{"formula": "BeF₂SiSr₂", "sg": "P6₃/mmc, no. 194", "xc": "r2SCAN+rVV10", "ΔEf [eV per atom]": -2.3}
{"formula": "Be₃S₂Se", "sg": "Cmc2₁, no. 36", "case": "hydrogen interstitial (Hᵢ)", "xc": "the study of a defect (r2SCAN, against HSE06's band edges)", "defect formation enthalpy at mid-gap EF under the growth conditions most favourable to the defect [eV]": 2.07}
{"formula": "AlCu₂Tb", "sg": "Fm3̄m, no. 225", "xc": "DFT-PBEsol", "remark": "4f moments left out", "magnetic moment [μB/atom]": 0.0}
{"formula": "IrPt₂Zr", "sg": "P4/mmm, no. 123", "case": "(221)-oriented surface", "xc": "DFT-PBEsol", "surface formation energy [J m⁻²]": 2.6}
{"formula": "beryllium nitride", "sg": "P6₃/mmc, no. 194", "xc": "HSE06 with spin-orbit coupling where it matters, averaged at 300 K, over all directions", "HSE06 mean hole effective mass mh* [m0]": 1.18}
{"formula": "N₂Si₂Zn", "sg": "Pbca, no. 61", "xc": "r2SCANh", "magnetic moment [μB/atom]": 0.0}
{"formula": "Hf₂Si₂Zr", "sg": "P4/mbm, no. 127", "case": "(201)-oriented surface", "xc": "DFT-r2SCAN", "surface formation energy [J m⁻²]": 2.0}
{"formula": "Ag₂GaO₃", "sg": "C2/m, no. 12", "xc": "DFT-r2SCAN", "highest magnetic moment on any atom [μB]": 0.69, "magnetization [T]": 0.00, "lowest energy among non-FM spin configurations, referenced to FM [meV per magnetic atom]": -4}